Mn₄As₆S₃ (space group R3m), Ge-for-As substitution (site 2 of 4), 1 in 12 by DFT (LDA) => DOS within ~0.4 eV of EF 0.489 states/eV per atom
CaAs₂ (space group Pnma) by mBEEF (remark: doubtful: it includes the strain energy of another functional's geometry) => enthalpy of formation -0.82 eV/atom